Within optB88-vdW//rev-vdW-DF2, the CH3CHNCH3* → CH3CNCH3* + H* step on the (001) face of Al/Cu-terminated η2-CuAl, indexed with b < c < a (remark: the same calculation in rev-vdW-DF2 missed its lab check) is found to have an E_TS − E_IS, with the adsorbed reactant as initial state of 0.51 eV and an E_TS relative to the gas-phase reactant of -1.46 eV. the second transition state in the aqueous cleavage of the Ge-O bond of Ge(OH)3-OGe(OH)3 (a cluster model of GeO2) by water (1 further explicit water, in pure water, associative path; at this point: Ge-O breaks and 2 H transfers) was studied in ωB97M-V/SMD//B3LYP-D4, where its Ge–O(leaving group) Wiberg bond index equals 0.51, its IAO charge on the central Ge atom equals 1.73 e and its q_IAO(leaving O) equals -0.94 e.